DFT results

| Compound | Space group | Case | Theory | Remark | log₁₀ K_pair at 100 °C (dilute-limit equilibrium ratio of pair concentration to the product of isolated-solute concentrations, all per host atom) | log₁₀ K_pair at 400 °C (dilute-limit equilibrium ratio of pair concentration to the product of isolated-solute concentrations, all per host atom) |
|---|---|---|---|---|---|---|
| Ru | P63/mmc | Ta-C pair (Ta on Ru's site and interstitial C), 96-site supercell | PBEsol on rescaled r²SCAN geometries | not checked against measurements; only an order of magnitude, with no vibrational entropy | 3.9 | 2.5 |